First-principles data

| formula | symmetry | system | method | remark | result |
|---|---|---|---|---|---|
| two-atom system of uncharged Ni and Hf in free space | - | lowest electronic state found, relative to the separate atoms | scalar-relativistic MP2 | not checked against measurements; lacks spin-orbit coupling, which matters here | interaction potential at an internuclear distance of 1 Å 126.3 eV; interaction potential at an internuclear distance of 1.1 Å 73.24 eV; interaction potential at an internuclear distance of 1.2 Å 41.38 eV |
| β-Si3N4(0001) with NH2 and NH coverages of 6.0 and 6.0 nm⁻² | - | band of the antisymmetric N-H stretch of NH2 bonded to Hf (one mode per cell) at the reacting site after the step N-HfCl3* + NH3 → N-HfCl2(NH2)* + HCl (earlier: HfCl4 binds at N-H and loses Cl as HCl), 1.5 nm² cell | PBEsol | such values missed their lab check in r2SCAN+rVV10; the product may have lower forms | harmonic frequency ω 3441 cm-1 |
| Pd3P | No. 62 | r2SCAN structure, axes c < a < b | r2SCAN+SOC + Boltzmann transport with a constant mean free path | not checked against measurements | Δρ⊥/ρ0 (orbital, averaged over three axes, Bλ = 100 T·nm) 2.7 %; Δρ⊥/ρ0 (orbital, averaged over three axes, Bλ = 1000 T·nm) 57 %; orbital LMR at B × MFP = 100 T nm (mean of three axes) 0.81 %; orbital LMR at B × MFP = 1000 T nm (mean of three axes) 15 % |
| diffusion of the O vacancy in bulk corundum Al2O3 | - | charge +2 | DD-PBE0 | not checked against measurements; no finite-size charge correction | Em 1.91 eV |
| NiSi2 | No. 225 | nickel atoms randomly occupying silicon lattice sites, 2.9 per 100 lattice sites, or 4% of the Si sites | PBEsol | - | density 5.05 g/cm³; volumetric strain with respect to the ideal crystal with an equal number of sites (error bar of at least 0.5 percentage points) -1.4 % |
| gas-phase dissociation Zr(OMe)3 → Zr(OMe)2 + OCH3 | - | - | B2GP-PLYP-D3(BJ)//ωB97X-D3(BJ) | not checked against measurements; a ground state's spin is unsure | BDE at 0 K 5.27 eV |
| a-Ta2O5 slab with 4.7 surface OH per nm² | - | full inhibitor layer of pyridine (bound by pyridine → pyridine*), 1.27 nm² cell, 1.6 molecules per nm² | r2SCAN+rVV10 | this method missed its lab check on layers' densities and losses; one more molecule would fit; one patch of a glass that a learned potential made; the slab has a lower form | average reaction energy per molecule -1.40 eV; reaction energy for refilling the vacancy left by the most weakly bound molecule -1.31 eV |
| Ir/O/Ir sandwich with fcc (001) leads and an O coverage of 6.8 atoms/nm² | - | listed from the bottom up, close-packed rows parallel | r2SCAN + Landauer transport | this method missed its lab check on sharp joins of pure metals; an idealized interface | resistance–area product (RA) 0.404 fΩ m²; mean electron reflection probability 44.9 %; conductance per area from the Landauer formula 1.111 ×10¹⁵ S/m² |
| elementary step AlH(CH3)2I* + * → AlH(CH3)I* + CH3* on Al-terminated Al3Ta(110) | - | - | RPBE//rev-vdW-DF2 | this method puts whole depositions too far uphill | energy change of the surface reaction, each species adsorbed on its own -0.27 eV |
| SiO2/Si(001) | - | Si dangling bond (backed by three Si, a model of the Pb1 centre) near the interface, 0.6 Å into the Si from interface 2, total charge 0, reaction: Si• + H2 → Si-H + H | r2SCAN | one path at one site in one model; the same calculation in HSE06 missed its lab check | energy change from the isolated neutral dangling bond and gaseous H2 to the initial state 0.09 eV; transition-state energy, ETS, with the bare neutral dangling bond and H2 in the gas phase as the energy zero 1.12 eV; reaction energy referenced to isolated reactants, with the products fully separated 1.17 eV |
| Pd | No. 225 | interstitial S atom (S_i), most stable site, S next to 6 Pd, S taken from H2S with release of H2 | r2SCAN+rVV10 on rescaled r2SCAN geometries | not checked against measurements; run without spin, though r2SCAN would give the crystal moments | solution energy E_sol excluding zero-point energy 0.23 eV; solution energy including r2SCAN zero-point energy 0.17 eV |
| two-atom system of uncharged S and Hf in free space | - | lowest electronic state found, classical scattering by the repulsive part of the potential, by centre-of-mass energy | scalar-relativistic ωB97M-V | not checked against measurements | σm at 100 eV 4.05 Å²; σm at 300 eV 2.49 Å²; σm at 1000 eV 1.30 Å²; σm at 3000 eV 0.673 Å² |
| InGaZnO4 | No. 10 | Zn vacancy (VZn), with its cations ordered, net spin 1 μB at charge -1 and 0 μB at charge -2 | HISS | one charge is never the lowest (negative U); from an extrapolated curve; such barriers missed their lab check, and real ones can be far lower | classical hole capture barrier at charge -2 from the configuration coordinate diagram 0.06 eV |
| reaction Rh(EtCp)(chd)(g) + 39/2 O3(g) → Rh(s) + C6H6(g) + 7 CO2(g) + 39/2 O2(g) + 11/2 H2O(g) | - | chd: 1,3-cyclohexadiene | RPBE//rev-vdW-DF2 | this method missed its lab check, putting depositions too far uphill | electronic contribution to the reaction energy -69.22 eV; reaction free energy at 200 °C with each gas at 1 bar -77.63 eV; reaction free energy at 300 °C with each gas at 1 bar -79.45 eV; reaction free energy at 400 °C with each gas at 1 bar -81.22 eV |
| polar Pca2₁ orthorhombic Hf0.5Zr0.5O2 | - | (111) film at -2% biaxial strain, one quasi-random Hf16Zr16O64 cell, lowest unconstrained path found for polarization reversal in 32 formula units | r2SCAN | not checked against measurements | energy barrier for polarization reversal 27.7 meV per formula unit |
| two-atom system of uncharged Ga and Ba in free space | - | lowest electronic state found, the interaction energy over the bare nuclei's repulsion | scalar-relativistic r2SCAN | not checked against measurements | Coulomb screening factor for atoms 2.2 Å apart 0.000113; Coulomb screening factor for atoms 2.4 Å apart -2.03e-05; Coulomb screening factor for atoms 2.6 Å apart -0.000104 |